With DFT (r2SCAN), we obtain for In4PAsSb2 [R3m] a lattice parameter along the a axis of 4.443 Å, a unit cell dimension c of 43.62 Å, a ρ_calc of 5.403 g/cm³, a mean nearest-neighbour (NN) spacing of 2.677 Å, a minimum first-shell coordination distance d_min of In of 2.570 Å and a first-shell In bond distance (max.) of 2.837 Å. Calculations on ScAlTa2O8 [Imm2] with WC yield a calculated lowest direct bandgap of 2.716 eV.